Task: estimate the rev-vdW-DF2 result for sulphur (S) (space group I4/mmm).
Answer: bulk modulus 28 GPa
As measured, S (orthorhombic, Fddd) has a bulk modulus of 7.7 GPa.

Q: What does PBEsol give for YSb2 (space group P4/nmm)?
A: The bulk modulus is 68 GPa.

Task: estimate the PET-OMat-S (machine-learned potential) result for InGa5B2As8 (space group R3m).
Answer: bulk modulus 66 GPa

Task: estimate the r2SCAN result for Cr3Si (space group Fm-3m) (remark: doubtful).
Answer: bulk modulus 120 GPa

Task: estimate the LDA result for Ti2CrIr2NiIn2 (space group P-4m2).
Answer: bulk modulus 209 GPa

Task: estimate the PBEsol result for MgZrSe2 (space group P63/mmc).
Answer: bulk modulus 90 GPa

Q: What does SevenNet-0 (machine-learned potential) give for Ta4FeCu3 (space group P4/mmm) (on the lattice of Zr4FeCu3) (remark: doubtful: it relaxed to a cell whose proportions differ from the given one's by over 8%)?
A: The bulk modulus is 120 GPa.

Q: What does SevenNet-0 (machine-learned potential) give for NbFe2B4 (space group Immm)?
A: The bulk modulus is 259 GPa.

Q: What does EAM (force field) give for AgNi3Cu3Al (space group R3m)?
A: The bulk modulus is 129 GPa.

Task: estimate the PET-OMat-S (machine-learned potential) result for Co4Ga3Sn (space group P4/mmm).
Answer: bulk modulus 153 GPa

Task: estimate the PET-OMat-S (machine-learned potential) result for ZnY2Pd3 (space group P4/mmm).
Answer: bulk modulus 94 GPa

Q: What does PET-OMat-S (machine-learned potential) give for MnPbTeO6 (space group P312) (remark: not the ground state)?
A: The bulk modulus is 100 GPa.